{"compound": "rock-salt MgO(100) deposited on orthorhombic TcP3(100)", "method": "r2SCAN+rVV10", "work of separation W_sep [J/m2]": 0.572, "shortest nearest-neighbour distance across the interface [angstrom]": 2.66, "interface dipole (ID) [eV]": -0.437}
{"compound": "β-Al0.75In0.25GaO3–β-Al1.5In0.5O3 heterointerface on β-Al0.75In0.25GaO3(010)", "method": "a dielectric-dependent hybrid + spin-orbit coupling", "remark": "this method failed a lab check: barrier for holes", "Ev(β-Al0.75In0.25GaO3) - Ev(β-Al1.5In0.5O3) [eV]": 0.278}
{"compound": "1T-PdTe2(0001) deposited on zinc-blende ZnTe(110)", "method": "r2SCAN+rVV10", "remark": "this method failed a lab check: work of separation", "work of separation W_sep [J/m2]": 0.240}
{"compound": "trigonal PtSe2(0001) deposited on orthorhombic InGaN2(010) [wurtzite (10-10)]", "method": "r2SCAN+rVV10", "remark": "this method failed a lab check: work of separation", "work of separation W_sep [J/m2]": 0.664}
{"compound": "cubic K2PtCl6(111) covered by cubic SrF2(111)", "method": "r2SCAN+rVV10 with HSE06 band edges", "Ev(SrF2) - Ev(K2PtCl6) [eV]": -2.02, "Ec(SrF2) - Ec(K2PtCl6) [eV]": 4.13}
{"compound": "LiF(001) covered by Pd(111)", "method": "r2SCAN+rVV10", "interlayer distance at the interface [angstrom]": 2.77}
{"compound": "Si0.25Ge0.625Sn0.125–Si0.75Ge0.25 heterointerface on Si0.75Ge0.25(001)", "method": "HSE06 + spin-orbit coupling", "Ec(Si0.75Ge0.25) - Ec(Si0.25Ge0.625Sn0.125) [eV]": -0.153, "Ev(Si0.25Ge0.625Sn0.125) - Ev(Si0.75Ge0.25) [eV]": 0.786, "calculated band gap of Si0.25Ge0.625Sn0.125 [eV]": 0.387, "calculated band gap of Si0.75Ge0.25 [eV]": 1.02}
{"compound": "Im-3m Mo(100) on I41/amd HfSiO4(110), fit 3", "method": "r2SCAN+rVV10 with HSE06 band edges", "remark": "this method failed a lab check: a barrier's change between two metals on one substrate", "ΦBn [eV]": 2.25, "ΦBp [eV]": 5.04}
{"compound": "tetragonal CuMnAs(001)/rock-salt MgO(100) interface", "method": "r2SCAN+rVV10 with HSE06 band edges", "remark": "this method failed a lab check: a barrier's change between two metals on one substrate", "ΦBn [eV]": 3.45, "ΦBp [eV]": 3.25}
{"compound": "In0.125Ga0.875N/GaN on In0.125Ga0.875N(0001)", "method": "HSE06 + spin-orbit coupling", "remark": "this method failed a lab check: barrier for holes", "Ev(In0.125Ga0.875N) - Ev(GaN) [eV]": 0.0599}
{"compound": "MoC(10−11) covered by AgMg(110)", "method": "r2SCAN+rVV10", "work of separation W_sep [J/m2]": 2.43, "adhesion energy Wad (capped at twice the metal's surface energy) [J/m2]": 2.18, "wetting angle [deg]": 0, "interlayer distance at the interface [angstrom]": 2.32}
{"compound": "film of TaSi2 on BP(110)", "method": "r²SCAN", "γ_int [J/m2]": 2.25}
{"compound": "cubic ScAs(100) deposited on tetragonal WO3(001)", "method": "r2SCAN+rVV10", "remark": "this method failed a lab check: work of separation", "work of separation W_sep [J/m2]": 0.940}
{"compound": "fcc Al(111) deposited on hexagonal SrIn2P2(0001)", "method": "r2SCAN+rVV10", "shortest nearest-neighbour distance across the interface [angstrom]": 2.72, "interface dipole (ID) [eV]": -0.426}
{"compound": "Fm-3m RbCl(100) on Cmcm InI(010), fit 2", "method": "r2SCAN+rVV10 with HSE06 band edges", "Ev(RbCl) - Ev(InI) [eV]": -2.79, "Ec(RbCl) - Ec(InI) [eV]": 2.09}
{"compound": "YAlO3(100) covered by Ir(001)", "method": "r2SCAN+rVV10", "interlayer distance at the interface [angstrom]": 1.90}
{"compound": "film of Nb5Si3 on Si(100)", "method": "r²SCAN", "γ_int [J/m2]": 1.57}
{"compound": "Fm-3m SrO(100) on P21/c La2SiO5(100)", "method": "r2SCAN+rVV10", "work of separation W_sep [J/m2]": 1.15, "shortest nearest-neighbour distance across the interface [angstrom]": 2.43, "interface dipole (ID) [eV]": -0.0605}
{"compound": "TlPbBiMg3In2O12", "space_group": "R3, no. 146", "method": "r²SCAN", "average volume per atom [Å³ per atom]": 12}
{"compound": "PbHg3CdZn4Sn3O16", "space_group": "P2, no. 3", "method": "HSE06 with spin-orbit coupling where it matters, over all directions", "conduction-band effective mass [m0]": 0.21}
{"compound": "cubic BaTe(100) deposited on tetragonal Ba4As2O(001)", "method": "r2SCAN+rVV10", "work of separation W_sep [J/m2]": 0.781, "shortest nearest-neighbour distance across the interface [angstrom]": 3.32, "interface dipole (ID) [eV]": 0.669}
{"compound": "ThTa3Ni2", "space_group": "P6/mmm, no. 191", "method": "r²SCAN", "density [g/cm3]": 13.02, "E_compound − E_competing phases [meV per atom]": 312, "cohesion energy [eV atom⁻¹]": 6.47, "D(EF) [per eV per atom]": 1.08}
{"compound": "fcc Ag(111) deposited on fcc Au(111)", "method": "r2SCAN+rVV10", "work of separation W_sep [J/m2]": 2.48, "shortest nearest-neighbour distance across the interface [angstrom]": 2.89, "junction contact potential [eV]": -0.795}
{"compound": "Pnma CaTiO3(001) on P31c Si3N4(10-10)", "method": "r2SCAN+rVV10", "work of separation W_sep [J/m2]": 3.55, "shortest nearest-neighbour distance across the interface [angstrom]": 1.65, "interface dipole (ID) [eV]": -3.39}
{"compound": "P42/mnm RuO2(100) on Pmc21 AlGaN2(100) [wurtzite (11-20)]", "method": "r2SCAN+rVV10", "shortest nearest-neighbour distance across the interface [angstrom]": 1.48, "interface dipole (ID) [eV]": 0.758}
{"compound": "trigonal TiTe2(0001) deposited on cubic ZnS(110), coincidence cell 3", "method": "r2SCAN+rVV10", "shortest nearest-neighbour distance across the interface [angstrom]": 3.49, "interface dipole (ID) [eV]": -0.0430}
{"compound": "C2/m Pt3Si(10-1) on F-43m ZnS(110)", "method": "r2SCAN+rVV10", "shortest nearest-neighbour distance across the interface [angstrom]": 2.16, "interface dipole (ID) [eV]": -0.169}
{"compound": "orthorhombic KNbO3(100) covered by cubic NaCl(100)", "method": "r2SCAN+rVV10 with HSE06 band edges", "Ev(NaCl) - Ev(KNbO3) [eV]": -0.795, "Ec(NaCl) - Ec(KNbO3) [eV]": 2.60}
{"compound": "In3ClF2", "space_group": "P4/nmm", "method": "r2SCAN+rVV10", "shear modulus G [GPa]": 9, "E-modulus [GPa]": 23}
{"compound": "cubic C(111) covered by hexagonal MoSe2(0001)", "method": "r2SCAN+rVV10 with HSE06 band edges", "Ev(MoSe2) - Ev(C) [eV]": 1.07, "Ec(MoSe2) - Ec(C) [eV]": -2.83}
{"compound": "cubic FeNi3(110) deposited on hexagonal AlN(11-20)", "method": "r2SCAN+rVV10", "shortest nearest-neighbour distance across the interface [angstrom]": 1.97, "interface dipole (ID) [eV]": 0.0433}
{"compound": "Hf9HgSn2", "space_group": "P4/mmm, no. 123", "system": "partner: MgO(001), face: (1 0 0)", "method": "r²SCAN", "work of adhesion to MgO(001) (r2SCAN) [J/m2]": 1.94}